According to PBE0-D3(BJ)//ωB97X-D3(BJ), the vapor-phase elimination of atomic F from SnFBr₃ to give SnBr₃ (remark: not checked against measurements) has a bond dissociation energy (BDE) at 0 K of 4.35 eV.
According to ωB97M-V//ωB97X-D3(BJ), the gas-phase dissociation Zr(MeCp)Me(OMe) → ZrMe(OMe) + MeCp (remark: not checked against measurements; a ground state's spin is unsure) has a bond dissociation energy (BDE) at 0 K of 4.69 eV.
At the ωB97M-V//ωB97X-D3(BJ) level, the gas-phase dissociation PtMe3(OH) → PtMe2(OH) + CH3 (remark: not checked against measurements) shows a bond dissociation energy (BDE) at 0 K of 2.07 eV.
At the ωB97M-V//ωB97X-D3(BJ) level, the vapor-phase elimination of atomic Cl from MoO₂ClBr to give MoO₂Br (remark: not checked against measurements) shows a bond dissociation energy (BDE) at 0 K of 4.10 eV.